First-principles data

## lanthanum copper tungsten oxide LaCuW2O8 in #2
DFT-r2SCAN results
ρ: 7.10 g/cc
formation energy ΔEcp relative to the most competing phases: 13 meV per atom
cohesive energy: 6.34 eV atom⁻¹